First-principles data

bare TiN(100), reaction RuO4 → RuO3* + O* at a full inhibitor layer of CF3COOH (bound by CF3COOH → C2O2F3* + ½ H2; 5.6 per nm²), less one molecule per cell,, 1.78 nm² cell, gas at 10 Pa
functional: transition-state theory on optB88-vdW//r²SCAN+rVV10
remark: not checked against measurements; the product can fall back, so it assumes a further step that takes 1 s; with estimated vibrations
common logarithm of the net per-site reaction rate in s⁻¹ at 150 °C, competition from other reactions ignored: -7.6
common logarithm of the net per-site reaction rate in s⁻¹ at 250 °C, competition from other reactions ignored: -5.9
common logarithm of the net per-site reaction rate in s⁻¹ at 350 °C, competition from other reactions ignored: -4.8